DFT results

[r2SCAN+rVV10] 3-atom Ag nanocluster on Mo(110) with O occupying threefold hollows in a (2×1) superstructure at 50% of a monolayer, lowest-energy isomer identified, without surface reaction (remark: this method missed its lab check; rests on an intact structure that is metastable against reacting with the surface): energy to detach one atom as an isolated adatom = 0.31 eV
[r2SCAN+rVV10] Ta6/Rh(111), lowest-energy isomer identified, without surface reaction (remark: this method missed its lab check; a larger cell may hold a lower, longer shape; the program warned about an electronic state; the slab's magnetism may be an artefact): energy to detach one atom as an isolated adatom = -0.01 eV
[PBEsol] Mg4/Al(111), lowest-energy isomer identified, without surface reaction (remark: the same calculation in r2SCAN+rVV10 missed its lab check; the program warned about an electronic state): energy to detach one atom as an isolated adatom = 0.45 eV
[rev-vdW-DF2] supported Re_5 cluster on a single layer of WS2, lowest-energy isomer identified, without surface reaction (remark: the same calculation in r2SCAN+rVV10 missed its lab check; the intact adatom is only metastable; rests on an intact structure that is metastable against reacting with the surface): energy to detach one atom as an isolated adatom = 4.43 eV
[PBEsol] 5-atom Au cluster on TiN(111) terminated by a complete F layer at the positions of the next N layer, lowest-energy isomer identified, without surface reaction (remark: the same calculation in r2SCAN+rVV10 missed its lab check; the intact adatom is only metastable; a larger cell may hold a lower, longer shape; rests on an intact structure that is metastable against reacting with the surface; an idealized termination): energy to detach one atom as an isolated adatom = 2.33 eV
[r2SCAN+rVV10] Fe_5/Si(100)-p(2×2), clean, asymmetric dimers, lowest-energy isomer identified, without surface reaction (remark: this method missed its lab check; an atom lies within the surface; may include a change of the surface itself; includes the cost of raising sunken adatoms to the surface; includes a change of depth between the clusters; the intact adatom is only metastable; rests on an intact structure that is metastable against reacting with the surface; the flat form isn't level): energy to detach one atom as an isolated adatom = 0.70 eV